First-principles data

Formula; Space group; Method; Result
Sr2ScHfAs4; P2/m; r²SCAN+rVV10; average interband ε₂ between 800 and 2500 nm 12
Mn(NH2)2F2; C2/m; r²SCAN+rVV10; "mean net atomic charge of Mn from Bader analysis 1.96 e; mean net atomic charge of N from Bader analysis -1.21 e; mean net atomic charge of H from Bader analysis 0.46 e; mean net atomic charge of F from Bader analysis -0.68 e"